Computed values

Formula  Symmetry  System  Method  Remark  Result
polar orthorhombic HfO2  Pca21  F(O)-Mg(Hf) complex, in its lowest form at each charge  HSE06 hybrid DFT  not checked against measurements  P_min (q = -1, EF at VBM), lowest principal value of the elastic dipole tensor Pij (P > 0 for expansion) -1.2 eV; elastic dipole P_mid (intermediate eigenvalue, positive for outward expansion of the crystal), charge -1, EF = VBM 1.7 eV; highest elastic dipole principal value for the defect with charge -1, Fermi level at the top of the valence band (expansion positive) 3.7 eV
the reaction AlH(CH3)2* → AlH(CH3)* + CH3* on Al/Ir-terminated IrAl(110) precovered with 7.8 Cl per nm²  -  1.02 nm² cell  RPBE//rev-vdW-DF2  the saddle has no imaginary mode on a rigid slab; the surface itself rearranges; the layer rearranges into a higher form than its reference, and a lower one may exist; the barrier may be too low, as DFT didn't follow the whole path; any barrier to entering the layer is left out  transition-state energy referenced to the vapor-phase reactant 0.30 eV
O vacancy close to the o-HfO2(100)/a-SiO2 heterointerface  -  5.0 Å into the amorphous SiO2 from interface 1, total charge 0, reaction: Si-Si + a free H atom → Si• + H-Si, or a bridge of H  LC-ωPBE  one path at one site in one model; an end point may not be fully relaxed; may include a change elsewhere in the stack; not checked against measurements  initial-state energy vs. neutral site plus a gas-phase H atom 0.05 eV
ScAl  Pm-3m  freestanding 1.08-nm-diameter nanowire oriented along the [100] direction, 16 atoms per repeat, as Al8Sc8, 300 K, current along the wire, by projection on atomic spheres  r2SCAN meta-GGA  magnetic here, unlike the bulk, perhaps spuriously; functionals differ widely on its moments; its moments gain little, and may vanish with more k-points  ballistic conductance fraction at undercoordinated sites 77.0 %
stibnite Sb2S3  -  Cr(Sb), on the 4c site with 5 S neighbours at a mean 2.70 Å  DD-RSH-CAM  less sure for a partly filled d or f shell; a charge may not be stable; this method missed its lab check  (-/2-) thermodynamic transition level above the valence band edge 1.55 eV; (-/2-) thermodynamic transition level below the conduction band edge 0.26 eV; (2-/3-) thermodynamic transition level above the valence band edge 1.56 eV; (2-/3-) thermodynamic transition level below the conduction band edge 0.26 eV
gas-phase reaction between RhCl(PF3)2 and SiCl2 yielding the insertion product Rh(SiCl3)(PF3)2  -  -  ωB97X-D3(BJ)  the bond is only partly broken in the product  molar reaction entropy ΔrS at T = 298 K and p = 1 bar -177.3 J/(mol K); zero-point energy difference (products minus reactants) 4.5 kJ mol⁻¹
the reaction Rh(CH2CHCH2)(CO)2* → Rh(CH2CHCH)(CO)2* + H* on Si-terminated MnP-type RhSi(011) (axes b < a < c) precovered with 3.8 N(CH3)2 per nm²  -  1.58 nm² cell  r2SCAN+rVV10//rev-vdW-DF2  the same calculation in rev-vdW-DF2 missed its lab check on clean surfaces' barriers  transition-state energy relative to the adsorbed reactant 1.92 eV; transition-state energy referenced to the vapor-phase reactant -0.69 eV; transition-state destabilization relative to the clean surface, both energies referenced to the gas (positive = less stable) 1.00 eV
CH4 on the Al/Cu-terminated η2-CuAl(001) surface, with a the longest and b the shortest cell axis  -  -  RPBE//rev-vdW-DF2  the same calculation in rev-vdW-DF2 missed its lab check  E_ads (negative if bound) 0.05 eV
clean Ir(111)  -  ordered monolayer of the carboxylic acid C13H10O2 (R-COOH → RCOO* + ½ H2, R = biphenyl-4-yl), 3.93 molecules per nm², 2 per cell  optB88-vdW on rev-vdW-DF2 geometries  this kind of calculation missed its lab check; such changes were mostly too negative; noisy by about 0.05 eV  ΔΦ -2.18 eV
adlayer of cod on Al/Cu-terminated θ-CuAl2(101)  -  1.88 nm² cell, cod: 1,5-cyclooctadiene  RPBE//rev-vdW-DF2  not checked against measurements; a forced packing, past saturation  integral adsorption energy per adsorbate at 4.3 nm⁻² (negative if bound) 2.15 eV
hydroxylated wurtzite ZnO(0001), with 5.6 bridging OH per nm²  -  C atom (in CH3; bonded to 3 H, and to Zn of the surface) of reacted AlMe3 (split into C2H6Al (on O) and CH3 (on Zn)), coverage 0.92 per nm²  r2SCAN ΔSCF on r2SCAN+rVV10 geometries  its lab check passed, but had no case like this; the slab has an unscreened polarization field; the slab's own field lowers the top's lines by roughly 0.2 eV against the substrate's; other products may be lower  BE(C 1s) relative to E_vac of the surface prior to adsorption (single-line experimental calibration) 286.40 eV
OH-terminated amorphous InGaZnO4 (6.9 OH nm⁻²)  -  reaction O-H* + ZrCl4 → O-ZrCl3* + HCl (first ligand exchange), 1.16 nm² cell  r2SCAN+rVV10  one patch of a glass that a learned potential made; other bonds change too  ZPE contribution to Ea (from the adsorbed state) -0.15 eV; ZPE correction to the TS energy (relative to separated reactants) -0.12 eV; ZPE correction to the reaction energy from separated reactants to separated products -0.11 eV
hexagonal La2O3  -  Ge(La)-Ge(La) complex, charge -1, spin 1/2, about C1 symmetry  HSE06 hybrid DFT  this charge is never the stable one  summed spin population Σρ(Ge) 0.51 electrons; summed spin population Σρ(La) 0.04 electrons; summed spin population Σρ(O) 0.45 electrons
CuAu-type In0.5Ga0.5As  -  Be(Ga)-Te(As) complex, In and Ga in alternate (001) planes (the real alloy is mostly random), charge 0, Cs symmetry, local vibrational mode: the 3rd highest of 3  RPBE at r2SCAN's lattice  -  harmonic vibrational frequency (64-site supercell, single k-point) 401 cm⁻¹
amorphous In-Zn-O with In:Zn = 5:1  -  O atom (bonded to 1 In and 2 Zn; 2.59 Å from the defect) at an O vacancy (charge +2; the missing O was bonded to 1 In and 2 Zn; nearest metals Zn at 2.0 Å, Zn at 2.1 Å, In at 2.3 Å, Zn at 3.2 Å and In at 3.6 Å)  r2SCAN meta-GGA  not checked against measurements; a learned potential made the glass; without the cell's charged background, about 0.2 eV higher per unit of positive charge; with the core hole its sign may differ  O 1s XPS binding energy shift (initial-state approximation) referenced to the mean of all O sites in the defect-free film 0.13 eV; initial-state contribution to the O 1s binding energy shift, referenced to the same atom with no defect present 0.56 eV
H* on Si-terminated TaSi2(10-12) with I preadsorbed at a coverage of 6.5 nm⁻²  -  1.53 nm² cell  rev-vdW-DF2  this method missed its lab check on clean surfaces; the surface itself rearranges; the search may have missed a lower arrangement of the layer  E_f [reference species: H2(g)] -0.06 eV; adsorption energy difference from the bare surface (positive if weaker) 0.30 eV
TiSi  Pnma  Mn(Si)  PBEsol on r2SCAN geometries  -  magnetic moment on the Mn atom 0.92 μ_B
GaAs  F-43m  interstitial F at the Ga core of the 90° Shockley partial, Burgers vector 1/6⟨112⟩, line along ⟨110⟩, glide plane (111), core structure: glide set, with the double-period reconstruction, one defect per 16.0 Å of line  HSE06 on r2SCAN geometries  the same calculation in r2SCAN missed its lab check in Si; includes the potential of a charged line, which depends on the cell  Eb to the dislocation (Eb > 0 attractive), EF at midgap, q_core = +1, q_bulk = -1 1.73 eV
amorphous In-Ga-O with In:Ga = 1:5  -  O atom (bonded to 1 In and 2 Ga; 3.83 Å from the defect) at an O vacancy (charge 0; the missing O was bonded to 3 Ga; nearest metals Ga at 1.9 Å, Ga at 2.2 Å, Ga at 2.4 Å, Ga at 2.6 Å and Ga at 3.9 Å)  r2SCAN meta-GGA  not checked against measurements; a learned potential made the glass; with the core hole its sign may differ  O 1s XPS binding energy shift (initial-state approximation) referenced to the mean of all O sites in the defect-free film -0.06 eV; initial-state contribution to the O 1s binding energy shift, referenced to the same atom with no defect present -0.01 eV
complex of one nitrogen vacancy and 2 hydrogen atoms near the interface of Si3N4 on the polar surfaces of Al0.25Ga0.75N  -  1.4 Å into the Al0.25Ga0.75N from interface 1, the metal face, (0001), of Al0.25Ga0.75N against Si3N4  r2SCAN meta-GGA  one site in one model; the passivant doesn't stay bonded at the defect; its depth differs with its charge; not checked against measurements  binding energy (positive if bound) relative to 2 separate atoms of interstitial H 5.8 Å into the Al0.25Ga0.75N (Fermi level at the VBM of Al0.25Ga0.75N) 0.44 eV; binding energy (positive if bound) relative to 2 separate atoms of interstitial H 5.8 Å into the Al0.25Ga0.75N (Fermi level at mid-gap of Al0.25Ga0.75N) 0.61 eV
polar orthorhombic (Pca21) HfO2 with La on 3.12% of the cation sites, Y on 3.12% of the cation sites and compensating vacancies on 1.56% of the O sites  -  stress-free, one quasi-random Hf30LaYO63 cell, single domain, axis 1 the long one and 3 along the polarization as counted from fluorite  HSE06 hybrid DFT  not checked against measurements  elastic tensor component C11 359 GPa; elastic tensor component C22 390 GPa; elastic tensor component C33 390 GPa; elastic tensor component C23 124 GPa; elastic tensor component C13 103 GPa; elastic tensor component C12 136 GPa
(0001)-oriented β-Si3N4 with 6.0 NH2 and 6.0 NH surface species per nm²  -  band of the Mo-N stretch of N bonded to two C and Mo (mixed with the skeletal bend at Mo bonded to four N; the higher in wavenumber of 2 such; one mode per cell) at the reacting site after the step N-H* + Mo(NtBu)2(NMe2)2 → N-Mo(NtBu)2(NMe2)* + HNMe2, 1.5 nm² cell  rev-vdW-DF2  the product may have lower forms  mean bond distance of the stretching bonds 1.976 Å
bixbyite In2O3  Ia-3  Mg on In's site next to Zn on In's site, charge -1, spin 1/2, on the In site with 6 O at a mean 2.18 Å and the In site with 6 O at a mean 2.19 Å, about C1 symmetry, nucleus: Zn with 5 O at 2.01 to 2.24 Å, part of the defect, 2.67 Å from the atom with the most spin  HSE06 hybrid DFT  this charge is never the stable one  CQ(⁶⁷Zn) 17.3 MHz; asymmetry parameter η 0.22; atomic spin population (Voronoi partitioning) 0.001 electrons; Ns↑ − Ns↓ in the atom's PAW sphere -0.004 electrons; local p-channel spin population (PAW-sphere projection) -0.004 electrons; d-projected spin magnetization within the atom's PAW sphere 0.010 electrons
Pd2Si  P-62m  magnesium diffusion by exchange with a vacancy, on Pd's site, paired with a vacancy of Pd  optB86b-vdW on r2SCAN geometries  not checked against measurements  Eb(solute–vacancy), with Eb > 0 for attraction 0.12 eV